With SevenNet-0+D3(BJ) (machine-learned potential), we obtain for a BiLuO<sub>3</sub>(100) slab (Pnma) (t<sub>film</sub> = 6.1 Å) a specific surface energy of 1.10 J/m².
Calculations on a MgPbS<sub>2</sub>(100) slab (C2/m) (t<sub>film</sub> = 5.6 Å) with r2SCAN meta-GGA yield a specific surface energy of 0.18 J/m².
With r2SCAN meta-GGA, we obtain for a PtSbSe(010) slab (Pmn2<sub>1</sub>) (t<sub>film</sub> = 10.3 Å) a specific surface energy of 1.30 J/m².
With DFT (PBEsol), we obtain for an AgW<sub>7</sub>(010) slab (Cmmm) (t<sub>film</sub> = 4.4 Å) a specific surface energy of 2.94 J/m².